First-principles data

aqueous Si–N hydrolysis (cluster: Si(NH$_{2}$)$_{3}$-NHBH$_{2}$, model for: SiBN, reagent: H2O, assisting species: H$_{3}$PO$_{4}$) (3 further explicit waters, etchant at 1 mol/L, associative path) was studied in B3LYP-D4/C-PCM (remark: this method missed its lab check; probably overstates the barrier, as another protonated group would leave first; ωB97M-V's Si-N barriers are far below those from measured etch rates), where its Gibbs energy rise at 25 °C (between the two points that set ωB97M-V's barrier) equals 97.6 kJ/mol.

Within DFT (r2SCAN), an O atom (bonded to 4 In; 3.37 Å from the defect) at an O vacancy (charge +2; the missing O was bonded to 2 In and 1 Ga; nearest metals Ga at 2.0 Å, In at 2.3 Å, In at 2.6 Å, Ga at 2.9 Å and Ga at 3.7 Å) in amorphous In-Ga oxide (In:Ga = 2:1) (remark: not checked against measurements; a learned potential made the glass; without the cell's charged background, about 0.2 eV higher per unit of positive charge; with the core hole its sign may differ) is found to have an initial-state O 1s binding-energy shift (relative to its element's mean in the defect-free film) of 0.47 eV and an initial-state O 1s binding-energy shift (relative to the same atom without the defect) of 0.26 eV.